compound	case	theory	remark	bond length averaged over the stretching bonds [Å]
Ru(0001)-(2×2)-O (hcp hollow, 1/4 ML)	band of the antisymmetric C-H stretch of CH3 bonded to Ru (2 modes per cell) at the reacting site after the step Pt(MeCp)Me3 → Pt(MeCp)Me2* + Me*, cell area 1.0 nm²	DFT-PBEsol	the product may have lower forms	1.104
low-cristobalite SiO2(101) (single-silanol coverage: 4.9 nm⁻²)	band of the Si-O stretch of OH bonded to Hf and Si (one mode per cell) at the reacting site after the step Hf-O-H* + SiCl4 → Hf-O-SiCl3* + HCl (earlier: HfCl4 binds at O-H and loses Cl as HCl, then H2O replaces the grafted group's Cl with OH, releasing HCl (three times)), cell area 1.6 nm²	rev-vdW-DF2	the product may have lower forms	1.686
β-Si3N4(0001) (NH2: 6.0 nm⁻², NH: 6.0 nm⁻²)	band of the N-C stretch of CH2 bonded to C and N (mixed with the N-C stretch of CH3 bonded to N; the higher in wavenumber of 2 such; 3 modes per cell) at the reacting site after the step N-H* + Hf(NEtMe)4 → N-Hf(NEtMe)3* + HNEtMe, cell area 1.5 nm²	rev-vdW-DF2	the product may have lower forms	1.458